Computed values

With WC, we obtain for GaCoF$_{6}$ (R$\bar{3}$) a net magnetic moment of 0.50 μB per atom. With r²SCAN+rVV10, we obtain for CuNiGe3O8 (Cm) a net magnetic moment of 0.23 μB per atom. Calculations on Mn$_{3}$CoMgO$_{8}$ (P6$_{3}$mc) with HSE06 hybrid DFT (remark: not the ground state) yield a net magnetic moment of 0.92 μB per atom. With HSE06 hybrid DFT, we obtain for CrCdAlF6 (P312) a net magnetic moment of 0.33 μB per atom.